Computed values

amorphous mixed oxide of indium, gallium and zinc in the atomic proportions 5:1:6, Ga atom (neighbours O at 1.85, 1.86 and 1.93 Å; H at 1.58 Å; nearest metal In at 3.05 Å; 1.58 Å from the defect) at an O vacancy holding one H (charge +1; as H on metal; the missing O was bonded to 2 In and 1 Ga; nearest metals Ga at 1.8 Å, In at 2.5 Å, In at 2.5 Å, Zn at 3.2 Å and In at 3.6 Å)
functional: HSE06 on r2SCAN geometries
remark: such values missed their lab check; a learned potential made the glass
C_Q (e²qQ/h) of ⁷¹Ga: -20.8 MHz
electric field gradient asymmetry parameter: 0.78